Computed values

* BaThAs2 (Fd-3m): r2SCAN+rVV10 rigidity modulus 39 GPa, Young's modulus (Y) 97.3 GPa
* CrNaRbO$_{4}$ (Cc): r²SCAN rigidity modulus 8 GPa, Young's modulus (Y) 22 GPa
* CuLaCaSe$_{2}$S (Cmcm): r2SCAN+rVV10 rigidity modulus 35 GPa, Young's modulus (Y) 90 GPa
* arsenopyrite-type FeAsTe: r²SCAN rigidity modulus 99 GPa, Young's modulus (Y) 232 GPa
* Ruddlesden-Popper Zn$_{2}$K$_{3}$F$_{7}$: r2SCAN+rVV10 rigidity modulus 29 GPa, Young's modulus (Y) 76 GPa
* RhRu$_{2}$TaTi$_{2}$ (P$\bar{3}$m1), NSP calculation: GGA-PBE rigidity modulus 30 GPa, Young's modulus (Y) 86 GPa
* GdCr2 (C2): r2SCAN+rVV10 rigidity modulus 21 GPa, Young's modulus (Y) 56 GPa
* Sc3Hf3CoGa2 (P-62m): GGA-PBE rigidity modulus 44 GPa, Young's modulus (Y) 114 GPa
* Ag$_{2}$BaS$_{2}$ (P$\bar{3}$m1): r2SCAN+rVV10 rigidity modulus 20 GPa, Young's modulus (Y) 53 GPa
* TaNb3 (Fm-3m): GGA-PBE rigidity modulus 40 GPa, Young's modulus (Y) 110 GPa
* WVZr (Cmcm): GGA-PBE rigidity modulus 47 GPa, Young's modulus (Y) 130 GPa
* Cs$_{3}$As$_{5}$O$_{9}$ (P31m): r²SCAN rigidity modulus 9 GPa, Young's modulus (Y) 22 GPa
* Be$_{2}$SiO$_{4}$ (I$\bar{4}$): r²SCAN rigidity modulus 106 GPa, Young's modulus (Y) 260 GPa; vs experimental value: Be2SiO4 (phenacite, R-3): shear modulus = 98.9 GPa (single crystal, 298 K, isotropic average)
* LiMgPdSn (F-43m): GGA-PBE rigidity modulus 35 GPa, Young's modulus (Y) 91 GPa
* Ti$_{4}$ON$_{4}$ (I4/m), NSP calculation: GGA-PBE rigidity modulus 156 GPa, Young's modulus (Y) 382 GPa
* HfRaO$_{3}$ (Pm$\bar{3}$m): r²SCAN rigidity modulus 108 GPa, Young's modulus (Y) 267 GPa
* Pt$_{3}$BaSe$_{4}$ (Pm$\bar{3}$n), NSP calculation: r²SCAN rigidity modulus 38 GPa, Young's modulus (Y) 101 GPa
* PdO (P4$_{2}$/m): GGA-PBE rigidity modulus 53 GPa, Young's modulus (Y) 144 GPa
* GaNiMg$_{2}$ (F$\bar{4}$3m): r²SCAN rigidity modulus 20 GPa, Young's modulus (Y) 55 GPa
* CuTlS (Pnma): r2SCAN+rVV10 rigidity modulus 9 GPa, Young's modulus (Y) 24 GPa
* PtTa (P4/mmm): GGA-PBE rigidity modulus 119 GPa, Young's modulus (Y) 307 GPa
* FeB-type ZrGe: r²SCAN rigidity modulus 75.8 GPa, Young's modulus (Y) 191 GPa
* PaO2F (Fm-3m): r²SCAN rigidity modulus 72 GPa, Young's modulus (Y) 199 GPa
* Ti2SF (P-6m2): GGA-PBE rigidity modulus 41 GPa, Young's modulus (Y) 109 GPa
* CdSi$_{2}$Te (P222$_{1}$): r²SCAN rigidity modulus 22 GPa, Young's modulus (Y) 59 GPa
* Cu2CoO3 (Pmmn): r2SCAN+U rigidity modulus 49 GPa, Young's modulus (Y) 129 GPa
* Al$_{2}$PtI$_{2}$ (P$\bar{3}$m1): r2SCAN+rVV10 rigidity modulus 11.8 GPa, Young's modulus (Y) 31.6 GPa
* Pb2TaMoO6 (C2/m): r2SCAN+U rigidity modulus 60.1 GPa, Young's modulus (Y) 162 GPa
* Al$_{4}$La$_{3}$B$_{12}$ (I4/mmm): GGA-PBE rigidity modulus 81 GPa, Young's modulus (Y) 200 GPa
* Sn$_{2}$Pd$_{3}$RhGd$_{2}$ (Pn$\bar{3}$m): GGA-PBE rigidity modulus 21.9 GPa, Young's modulus (Y) 62 GPa
* NiTaB (Cmcm): GGA-PBE rigidity modulus 153.7 GPa, Young's modulus (Y) 384 GPa
* VNbScB$_{6}$ (P$\bar{6}$m2): r²SCAN rigidity modulus 230 GPa, Young's modulus (Y) 525 GPa